{"compound": "ordered Cs0.5K0.5RbTe", "space_group": "P-3m1, trigonal", "method": "PET-OMAD-S+D3(BJ) (machine-learned potential)", "lowest optical phonon at the zone centre (negative if imaginary) [cm⁻¹]": 49.81}
{"compound": "ScLaSe2", "space_group": "R-3m, rhombohedral", "method": "r2SCAN", "density of states within about 0.2 eV of the Fermi level [states/eV per atom]": 0.581, "mean Fermi velocity [10⁵ m/s]": 5.495, "Drude plasma energy (mean over directions) [eV]": 4.944, "Drude plasma energy (in the basal plane) [eV]": 4.753, "Drude plasma energy (along c) [eV]": 5.305, "resistivity times mean free path, ρλ (mean over directions) [10⁻¹⁶ Ω m²]": 13.95}
{"compound": "silicon carbide", "space_group": "Cmmm, orthorhombic", "system": "at 9 GPa", "method": "r2SCAN+D3(BJ)", "lowest optical phonon at the zone centre (negative if imaginary) [cm⁻¹]": 235.0}
{"compound": "ordered Li0.5Na0.5NbO3", "space_group": "Pmm2, orthorhombic", "method": "PBEsol", "volume [Å³ per atom]": 12.4}